Task: estimate the r²SCAN+rVV10 result for an F atom (bonded to C; F-C 1.35 Å) of intact adsorbed hexafluorobutadiene on amorphous Al2O3 with 7.2 F per nm² (coverage 0.90 per nm²) (remark: one small patch, and a learned potential made the glass; the surface is metastable, as it has a lower form).
Answer: perpendicular height above the outermost heavy atom of the adsorbate-free substrate 1.1 Å